Computed values

| Crystal | Space group | Case | Theory | Remark | Result |
|---|---|---|---|---|---|
| Na₂K₄AsSb | P6̄m2 | - | DFT (r2SCAN) | - | average volume per atom 35 Å³/atom |
| Rb2BaThSe4 | P2/m | - | hybrid DFT (HSE06) | - | calculated energy gap 2.8 eV |
| HfAu₂Cl₂Br₄ | C2/m | cell parameters taken from Tl₂HfCl₂Br₄ | DFT (r2SCAN) | doubtful: two programs disagree under PBEsol | ⟨dNN⟩ 2.537 Å; ⟨d⟩ from the Au site to its 11 NNs 3.485 Å |
| In₆P₃SbAs₂ | Cm | - | hybrid DFT (HSE06) | - | average volume per atom 28 Å³/atom |